r²SCAN gives Re2MoTe6 [P-6m2] a N(E) within ~0.2 eV of EF of 0.592 states/eV per atom.
MACE-MPA-0 (machine-learned potential) gives Co4NiPt3 [Cm] a minimum optical phonon frequency ω_min at the Γ point (imaginary modes negative) of 66.47 cm^-1.
r²SCAN predicts that NiAs-type titanium monosulphide has a N(E) within ~0.2 eV of EF of 0.630 states/eV per atom, a mean Fermi speed of 2.686 10⁵ m/s, a modulus of rigidity (Hill average) of 90.73 GPa, a polycrystalline Young's modulus (Hill) of 225.2 GPa, a single-crystal elastic constant C11 of 202.2 GPa and a single-crystal elastic constant C12 of 100.0 GPa.
rVV10 predicts that C5H8N4O4 [Cc] (under 2 GPa pressure) has a minimum optical phonon frequency ω_min at the Γ point (imaginary modes negative) of 70.29 cm^-1.
LDA predicts that hexagonal titanium diboride has an E_form of -1.2 eV per atom. Experimentally, it has a formation enthalpy of -77.4 kcal/mol (298 K, oxygen bomb calorimetry).
LDA gives Mn2W5 [C2/m] a N(E) within ~0.2 eV of EF of 1.014 states/eV per atom, a spin polarization near the Fermi level of 43.22 % and a largest single-site spin moment (m_max) of 1.230 μB.
LDA predicts that ordered Si0.5Sn0.5 [P3m1] has a hole conductivity effective mass (directional harmonic mean) of 0.133 m_e.
r²SCAN gives Zn3Al4Ga [R-3m] (strained +2.4% in shear between [1-100] and [11-20]) a N(E) within ~0.2 eV of EF of 0.328 states/eV per atom, an E_strained − E_unstrained of 0.551 meV per atom and a σ_shear of 0.511 GPa.
r²SCAN predicts that MnNi2Al [Cmmm] (lattice fixed to that of MnPt2Al) has a magnetic moment per atom of 1.2 Bohr magnetons per atom.
GGA-PBEsol gives NbAg3 [P4/nmm] (under uniaxial strain of -1% in the [001] direction) an optical reflectivity at a wavelength of 589 nm of 67.13 %, a refractive index at 589 nm of 2.151, an optical constant k at λ = 589 nm of 4.031, a refractive index at 193 nm of 0.966 and an optical constant k at λ = 193 nm of 1.783.
GGA-PBEsol predicts that Ba2CoB2O6 [R-3m] (biaxial ε∥ = +3.6%, (0001) plane) has a spin polarization near the Fermi level of -99.97 %, a largest single-site spin moment (m_max) of 2.582 μB, an E_strained − E_unstrained of 27.04 meV per atom and an average in-plane stress (tensile positive) of 9.855 GPa.
optPBE-vdW predicts that MnBr3 [R-3] (spins alternating (0001) planes) has an atomic volume of 29 A^3/atom.
GFN1-xTB (tight binding) gives rock-salt GaP [Fm-3m] a longitudinal sound velocity vl (polycrystalline) of 5.338 km s⁻¹, a transverse wave speed cT in a polycrystalline solid of 2.811 km s⁻¹ and an elastic-constant Debye temperature TD of 352.8 K. As measured, GaP (F-43m) has a longitudinal speed of sound of 6.32 km/s (298 K) and a transverse speed of sound of 3.75 km/s. As measured, GaP (cubic, F-43m) has a Debye temperature of 445 K (300 K).
rev-vdW-DF2 predicts that C10H6S2 [P-1] has a calculated Eg of 2.5 eV.
optB88-vdW gives CoAg [P21/m] a N(E) within ~0.2 eV of EF of 0.939 states/eV per atom, a mean Fermi speed of 2.811 10⁵ m/s, a spin polarization near the Fermi level of -66.49 % and a largest single-site spin moment (m_max) of 1.669 μB.
GGA-PBEsol gives iridium dinitride [P21/c] (biaxial ε∥ = -1.5%, (100) plane) an atomic volume of 9 A^3/atom.
GGA-PBEsol gives Sr2BiI [R-3m] an E_form of -1.3 eV per atom.
GGA-PBEsol gives Mo2Cr2C3 [C2/m] (uniaxially strained by +1.5% along [010], zero transverse strain) a N(E) within ~0.2 eV of EF of 0.674 states/eV per atom, an E_strained − E_unstrained of 3.053 meV per atom and a longitudinal stress in uniaxial tension (+) or compression (−) of 6.322 GPa.
MACE-MPA-0 (machine-learned potential) predicts that LaIrAs [I41md] (-3% uniaxial strain along [100]) has an atomic volume of 22 A^3/atom.
r²SCAN predicts that Pd3S [Cmcm] (biaxial ε∥ = -1%, (010) plane) has an atomic volume of 16 A^3/atom.
HISS gives LaNiSi [I41md] an atomic volume of 20 A^3/atom.
r²SCAN gives karrooite (MgTi2O5) [Cmcm] (+1.6% biaxial strain in the (010) plane) (remark: doubtful) a conduction-band effective mass of 1.77 m_e.
PET-OMat-S (machine-learned potential) gives ordered Rb2Zr0.5Ti0.5Sb2 [I222] a modulus of rigidity (Hill average) of 5.84 GPa, a polycrystalline Young's modulus (Hill) of 15.57 GPa, a Poisson's ratio (Hill) of 0.333, a longitudinal sound velocity vl (polycrystalline) of 2.503 km s⁻¹, a transverse wave speed cT in a polycrystalline solid of 1.253 km s⁻¹ and an elastic-constant Debye temperature TD of 119.3 K.
HSE06 predicts that Sr2NbN3 [C2/c] (+1% biaxial strain in the (001) plane) has a calculated minimum vertical band gap of 3.474 eV, an E_strained − E_unstrained of 1.290 meV per atom and an average in-plane stress (tensile positive) of 1.409 GPa.
rev-vdW-DF2 predicts that HfTaSnTe6 [P3m1] (under uniaxial strain of +3% in the [1-100] direction) has an atomic volume of 30 A^3/atom.
MACE-MPA-0+D3(BJ) (machine-learned potential) predicts that SrCa2Ga4O9 [R32] has an E_form of -2.4 eV per atom.
WC predicts that rocksalt aluminium nitride (under uniaxial strain of +1.5% in the [001] direction) has a conduction-band effective mass of 0.39 m_e.
GGA-PBEsol gives CrGaBr2F [P4/mmm] (spins ferromagnetic) a magnetic moment per atom of 0.8 Bohr magnetons per atom.
HSE06+D3(BJ) predicts that Ca2CrO3I [P4/nmm] (lattice fixed to that of Ca2CrO3Br) has a magnetic moment per atom of 0.4 Bohr magnetons per atom.
r2SCAN-L gives Zr2MnCu [P4/mmm] (ordered P4/mmm structure with 33% unlike-atom pairs) a N(E) within ~0.4 eV of EF of 0.869 states/eV per atom.
r²SCAN gives GeSbTe3 [P21/m] (remark: doubtful) a N(E) within ~0.2 eV of EF of 0.536 states/eV per atom.
PBEsol+DMFT predicts that MgRuGa [Cmcm] has a maximum long-time d-shell magnetic moment in the paramagnetic phase of 0.085 μB, a largest instantaneous d-electron local moment of 1.377 μB and a mass enhancement factor of 1.132.